Computed values

Crystal; System; Theory; Remark; Result
(110) surface of molybdenum with a 2×1 superstructure of oxygen in threefold hollows at half-monolayer coverage; "C atom (in C2H5; bonded to 2 H and C, and to 2 Mo of the surface) of reacted GaEt3 (split into C4H10Ga (on O) and C2H5 (on Mo)), coverage 0.89 per nm²"; r2SCAN ΔSCF on r2SCAN+rVV10 geometries; "its lab check passed, but had no case like this; other products may be lower"; core-level C 1s binding energy (from the Fermi level, calibrated to one measured line) 283.57 eV
amorphous SiO2 with 4.1 OH per nm²; "C atom (bonded to 3 H and Al; one of 2 alike) of intact adsorbed AlMe2(OiPr), coverage 0.69 per nm²"; HSE06 ΔSCF on r2SCAN+rVV10 geometries; "its lab check passed, but had no case like this; one small patch, and a learned potential made the glass; the surface is metastable, as it has a lower form; at best metastable, as a reacted form is lower"; core-level C 1s binding energy (from the vacuum level of the adsorbate-free surface, calibrated to one measured line) 288.94 eV